Task: estimate the GFN1-xTB (tight binding) result for the neutral Se vacancy (site 4 of 4) in W3MoSe8 [P-6m2] (periodic cell with 36 atoms) (remark: doubtful).
Answer: calculated largest Eg near the Fermi energy 0.382 eV

Q: What does MACE-MPA-0 (machine-learned potential) give for CoNiGeSi [P2_1/m]?
A: The formation enthalpy is -0.41 eV per atom.

Task: estimate the r2SCAN meta-GGA result for the WSiGe (0 1 0) surface [Pmmn] (4.0 Å thick).
Answer: E_vac − EF 4.55 eV

Task: estimate the DFT (PBEsol) result for rock-salt ScC.
Answer: atomic volume 12.5 Å³ per atom